Simulation summary

P21/c monoclinic phase of Hf₀.₇₅Zr₀.₂₅O₂ with La dopants at 6.25% of cation sites and charge-neutralizing O vacancies at 1.56% of sites, fully relaxed, single Hf₂₃Zr₇La₂O₆₃ SQS by r2SCAN+rVV10 → beta angle of the monoclinic unit cell 98.6 deg, cell volume divided by the number of cation sites 34.94 Å³
N-doped monoclinic Hf₀.₅Zr₀.₅O₂ (P21/c) with N on 9.38% of anion sites and charge-compensating vacancies on 4.69% of O sites, fully relaxed, single Hf₁₆Zr₁₆O₅₅N₆ SQS by r2SCAN+rVV10 → beta angle of the monoclinic unit cell 99.3 deg, cell volume divided by the number of cation sites 34.86 Å³
m-ZrO₂ (space group P21/c) with substitutional Al at 6.25% of cation sites and F at 3.12% of anion sites, fully relaxed, single Zr₃₀Al₂O₆₂F₂ SQS by r2SCAN+rVV10 → beta angle of the monoclinic unit cell 98.9 deg, cell volume divided by the number of cation sites 34.85 Å³
monoclinic (P21/c) ZrO2 with La on 6.25% of the cation sites and Nb on 6.25% of the cation sites, stress-free, one quasi-random Zr28La2Nb2O64 cell by r2SCAN+rVV10 → beta angle of the monoclinic unit cell 98.7 deg, cell volume divided by the number of cation sites 35.52 Å³
(In, Ta) co-doped monoclinic Hf₀.₅Zr₀.₅O₂ (P21/c) with 3.12% In and 3.12% Ta on the cation sites, fully relaxed, single Hf₁₅Zr₁₅InTaO₆₄ SQS by r2SCAN+rVV10 → beta angle of the monoclinic unit cell 99.1 deg, cell volume divided by the number of cation sites 34.58 Å³
monoclinic (P21/c) Hf0.5Zr0.5O2 with Y on 6.25% of the cation sites, Gd on 6.25% of the cation sites and compensating vacancies on 3.12% of the O sites, stress-free, one quasi-random Hf14Zr14Y2Gd2O62 cell by r2SCAN+rVV10 → beta angle of the monoclinic unit cell 98.8 deg, cell volume divided by the number of cation sites 35.39 Å³
monoclinic (P21/c) Hf0.5Zr0.5O2, clamped to the polar phase's (011) plane at +2% biaxial strain, in its own lowest orientation, one quasi-random Hf16Zr16O64 cell by r2SCAN+rVV10 → beta angle of the monoclinic unit cell 94.2 deg, cell volume divided by the number of cation sites 33.03 Å³, mean of the two in-plane normal stresses (positive in tension) -3.5 GPa
Ce-substituted Hf₀.₅Zr₀.₅O₂ (monoclinic, P21/c) with a Ce cation fraction of 12.5%, epitaxial constraint: polar phase (001), biaxial strain +2%, orientation of lowest energy for this phase, 1 SQS, Hf₁₄Zr₁₄Ce₄O₆₄ by r2SCAN+rVV10 → beta angle of the monoclinic unit cell 99.1 deg, cell volume divided by the number of cation sites 35.88 Å³, mean of the two in-plane normal stresses (positive in tension) 0.3 GPa
monoclinic (P21/c) Hf0.5Zr0.5O2 with La on 12.5% of the cation sites, Ti on 6.25% of the cation sites and compensating vacancies on 3.12% of the O sites, stress-free, one quasi-random Hf13Zr13La4Ti2O62 cell by r2SCAN+rVV10 → beta angle of the monoclinic unit cell 98.2 deg, cell volume divided by the number of cation sites 35.58 Å³
monoclinic ZrO₂ of space group P21/c doped with La (3.12% of cation sites) and Y (3.12% of cation sites), compensated by vacancies on 1.56% of O sites, fully relaxed, single Zr₃₀LaYO₆₃ SQS by r2SCAN+rVV10 → beta angle of the monoclinic unit cell 98.9 deg, cell volume divided by the number of cation sites 35.46 Å³
P21/c monoclinic phase of HfO₂ with Y dopants at 12.5% of cation sites and charge-neutralizing O vacancies at 3.12% of sites, fully relaxed, single Hf₂₈Y₄O₆₂ SQS by r2SCAN+rVV10 → beta angle of the monoclinic unit cell 99.0 deg, cell volume divided by the number of cation sites 34.96 Å³
monoclinic (P21/c) Hf0.5Zr0.5O2 with Sb on 18.8% of the cation sites and compensating vacancies on 4.69% of the O sites, stress-free, one quasi-random Hf13Zr13Sb6O61 cell by r2SCAN+rVV10 → beta angle of the monoclinic unit cell 98.2 deg, cell volume divided by the number of cation sites 35.86 Å³
monoclinic (P21/c) ZrO2 with S on 3.12% of the anion sites, Zr₃₂O₆₂S₂ supercell, cell shape and volume relaxed to zero stress by r2SCAN+rVV10 → beta angle of the monoclinic unit cell 98.7 deg, cell volume divided by the number of cation sites 35.24 Å³
(Al, W) co-doped monoclinic ZrO₂ (P21/c) with 6.25% Al and 3.12% W on the cation sites, fully relaxed, single Zr₂₉Al₂WO₆₄ SQS by r2SCAN+rVV10 → beta angle of the monoclinic unit cell 98.9 deg, cell volume divided by the number of cation sites 34.70 Å³
P21/c monoclinic phase of Hf₀.₅Zr₀.₅O₂ with Nd dopants at 18.8% of cation sites and charge-neutralizing O vacancies at 4.69% of sites, fully relaxed, single Hf₁₃Zr₁₃Nd₆O₆₁ SQS by r2SCAN+rVV10 (remark: a more distorted form of the stress-free monoclinic phase is lower) → beta angle of the monoclinic unit cell 98.0 deg, cell volume divided by the number of cation sites 36.30 Å³
monoclinic ZrO₂ (P21/c) with 3.12% of its metal sites occupied by Ge and 1.56% of its O sites empty, the vacancies being uncompensated, fully relaxed, single Zr₃₁GeO₆₃ SQS by r2SCAN+rVV10 → beta angle of the monoclinic unit cell 99.0 deg, cell volume divided by the number of cation sites 35.11 Å³
(Gd, Nb) co-doped monoclinic ZrO₂ (P21/c) with 12.5% Gd and 12.5% Nb on the cation sites, fully relaxed, single Zr₂₄Gd₄Nb₄O₆₄ SQS by r2SCAN+rVV10 → beta angle of the monoclinic unit cell 98.8 deg, cell volume divided by the number of cation sites 35.35 Å³
(Lu, Ta) co-doped monoclinic HfO₂ (P21/c) with 3.12% Lu and 3.12% Ta on the cation sites, fully relaxed, single Hf₃₀LuTaO₆₄ SQS by r2SCAN+rVV10 → beta angle of the monoclinic unit cell 99.3 deg, cell volume divided by the number of cation sites 34.27 Å³
Ge-substituted Hf₀.₅Zr₀.₅O₂ (monoclinic, P21/c) with a Ge cation fraction of 6.25%, epitaxial constraint: polar phase (001), biaxial strain 0%, orientation of lowest energy for this phase, 1 SQS, Hf₁₅Zr₁₅Ge₂O₆₄ by r2SCAN+rVV10 → beta angle of the monoclinic unit cell 98.2 deg, cell volume divided by the number of cation sites 34.40 Å³, mean of the two in-plane normal stresses (positive in tension) 2.0 GPa
C-substituted ZrO₂ (monoclinic, P21/c) with a C cation fraction of 3.12%, fully relaxed, single Zr₃₁CO₆₄ SQS by r2SCAN+rVV10 → beta angle of the monoclinic unit cell 99.3 deg, cell volume divided by the number of cation sites 35.17 Å³
Ti-substituted ZrO₂ (monoclinic, P21/c) with a Ti cation fraction of 3.12%, fully relaxed, single Zr₃₁TiO₆₄ SQS by r2SCAN+rVV10 → beta angle of the monoclinic unit cell 99.2 deg, cell volume divided by the number of cation sites 34.86 Å³
P21/c monoclinic phase of Hf₀.₅Zr₀.₅O₂ with B dopants at 12.5% of cation sites and charge-neutralizing O vacancies at 3.12% of sites, fully relaxed, single Hf₁₄Zr₁₄B₄O₆₂ SQS by r2SCAN+rVV10 → beta angle of the monoclinic unit cell 98.7 deg, cell volume divided by the number of cation sites 34.47 Å³
Sn-substituted ZrO₂ (monoclinic, P21/c) with a Sn cation fraction of 12.5%, fully relaxed, single Zr₂₈Sn₄O₆₄ SQS by r2SCAN+rVV10 → beta angle of the monoclinic unit cell 98.8 deg, cell volume divided by the number of cation sites 35.03 Å³
monoclinic (P21/c) ZrO2 with N on 3.12% of the anion sites and H on 3.12% of the anion sites, Zr₃₂O₆₀N₂H₂ supercell, cell shape and volume relaxed to zero stress by r2SCAN+rVV10 → beta angle of the monoclinic unit cell 99.5 deg, cell volume divided by the number of cation sites 35.15 Å³